First-principles data

- α-GaN, Li–Ge complex (Li_Ga–Ge_Ga), charge +1, spin 1, about C1 symmetry, nucleus: Ga with 4 N at 1.93 to 1.95 Å, 3.88 Å from the atom with the most spin: r2SCAN on HSE06 geometries (remark: the isotropic part lacks core polarization; in a test radical the isotropic part was over 25% off the all-electron value) isotropic hf interaction constant a of ⁶⁹Ga -53.7 MHz, axial hyperfine coupling constant b of ⁶⁹Ga (with A∥ = a + 2b) 1.20 MHz